CHGNet 0.3.0 (machine-learned potential) run on CdSeMoO6, freestanding sheet, both in-plane lattice constants changed by +1.5% finished: energy relative to the unstrained structure = 2.048 meV per atom, mean normal membrane stress (tension positive) = 1.365 N/m
DFT-PBE run on rutile TiO2 (P42/mnm), +1.2% biaxial strain in the (100) plane finished: energy relative to the unstrained structure = 2.948 meV per atom, average in-plane stress (tensile positive) = 3.686 GPa